{"formula": "β-Si3N4(0001) (F: 6.0 nm⁻², NH: 6.0 nm⁻²)", "case": "etch step (*N)SiF3 + H(g) → *NH + SiF3(g) (H• breaking the last Si-N back bond, from the N side; once the site has reacted with 2 HF), 1.50 nm² cell", "xc": "r²SCAN+rVV10", "zero-point energy correction to the reaction energy from separated reactants to separated products [eV]": 0.23}
{"formula": "bare α-Al2O3(1-102)", "case": "etch step (*F)2(*O)(*OH)2AlF → the surface without it + AlF3(g) (AlF3 leaving; once the site has reacted with 3 HF), 1.22 nm² cell", "xc": "r²SCAN+rVV10", "remark": "other bonds change too", "ΔE_ZPE to the separated products [eV]": -0.01}
{"formula": "bare Si(001) slab with 2×1 surface periodicity", "case": "reaction GeH3SiH3(g) → GeH2SiH3* + H* (dissociative adsorption) at facing atoms of two dimer rows (bare Si and bare Si), 2.36 nm² cell", "xc": "r²SCAN+rVV10", "remark": "a state with two lone dangling bonds may have a lower, spin-polarized form", "zero-point correction to the reaction energy from the separated reactants to the product [eV]": 0.04}
{"formula": "otherwise H-covered GaN(000-1)", "case": "reaction C2H5* + H* → C2H6(g) (recombinative desorption) at two neighbouring top atoms (N-C2H5 and N-H), H on three top atoms in four, 1.05 nm² cell", "xc": "r²SCAN+rVV10", "zero-point vibrational contribution to the energy of reaction to the separated products [eV]": -0.15}